DFT results

Calculations on Pd2PtMnFe4 [Pmmm] (periodic 1/1 multilayer) with DFT (PBEsol) yield a spin polarization P close to the Fermi level of -19.83 % and a largest local spin magnetic moment μ_spin of 2.905 μB.
Calculations on CoFeB2 [Pmn21] with DFT (PBE) (remark: doubtful: the average over energy may be far from the value at the Fermi level itself, and can even change the other way) yield a spin polarization P close to the Fermi level of -48.30 %.
Calculations on CoPtCu [Imm2] with LDA (VWN) yield a spin polarization P close to the Fermi level of -62.19 % and a largest local spin magnetic moment μ_spin of 1.749 μB.
With DFT (PBEsol), we obtain for NiCuPt2Co2 [Pmn21] (periodic 2/2 multilayer) a spin polarization P close to the Fermi level of -58.75 % and a largest local spin magnetic moment μ_spin of 1.828 μB.
With DFT-LDA, we obtain for InAlCd2Cu2Mn2 [P4mm] (periodic 2/2 multilayer) (remark: doubtful: differences from other cells or methods may come from unequal k-meshes, smearings or other settings) a spin polarization P close to the Fermi level of -21.34 % and a largest local spin magnetic moment μ_spin of 2.930 μB.
With TPSS, we obtain for RuTiSr2O6 [P4/mmm] a spin polarization P close to the Fermi level of 2.60 %.